Calculated properties

Mg3RhAu2In3 (space group P-62m); r2SCAN; bulk modulus: 83 GPa
Ag<sub>3</sub>Ca<sub>2</sub>Ba (space group P4/mmm); r2SCAN; bulk modulus: 35 GPa